When Co5Pd [R32] is calculated with LDA, the density of states within about 0.2 eV of the Fermi level is 0.890 states/eV per atom, the spin polarisation near the Fermi level is -64.57 % and the largest spin moment on one atom is 1.690 μB.